{"formula": "first intermediate in the aqueous cleavage of the B-O bond of B(OH)F-OSi(OH)3 (a cluster model of borosilicate glass) by HF with HCl", "case": "3 further explicit waters, etchant at 1 mol/L, its parts already together, associative path; at this point: adduct", "xc": "B3LYP-D4/C-PCM", "B-O distance (bond to the leaving group) [Å]": 1.438}
{"formula": "second transition state in the aqueous cleavage of the B-O bond of B(OH)F-OSi(OH)3 (a cluster model of borosilicate glass) by H2PO4⁻", "case": "3 further explicit waters, etchant at 1 mol/L, associative path; at this point: B-O breaks and H transfer", "xc": "B3LYP-D4/C-PCM", "B-O distance (bond to the leaving group) [Å]": 2.110, "magnitude of the imaginary frequency [cm-1]": 132}
{"formula": "second transition state in the aqueous cleavage of the B-O bond of BF2-OSi(OH)3 (a cluster model of borosilicate glass) by OH⁻ with N(CH3)4⁺", "case": "3 further explicit waters, etchant at 1 mol/L, its parts already together, associative path; at this point: 3 H transfers", "xc": "B3LYP-D4/C-PCM", "B-O distance (bond to the leaving group) [Å]": 1.589, "magnitude of the imaginary frequency [cm-1]": 658}
{"formula": "intermediate of the gas-phase ligand exchange Ru(acac)3 + BH3 → RuH(acac)2 + BH2OC(CH3)(CHC(CH3)(O))", "case": "doublet, with both the old and the new bonds; acac: acetylacetonate", "xc": "ωB97X-D3(BJ)", "B-O distance (bond that the reaction forms) [Å]": 1.50, "B-O Mayer bond order (bond that the reaction forms)": 0.83}
{"formula": "the first transition state in the aqueous cleavage of the B-O bond of B(OH)2-OSi(OH)3 (a cluster model of borosilicate glass) by HF2⁻", "case": "no further explicit waters, etchant at 1 mol/L, associative path; at this point: B-F forms and H transfer", "xc": "B3LYP-D4/C-PCM", "B-O distance (bond to the leaving group) [Å]": 1.415, "magnitude of the imaginary frequency [cm-1]": 276, "B-F distance (forming bond) [Å]": 1.884, "angle between the forming bond and the bond to the leaving group [degrees]": 99}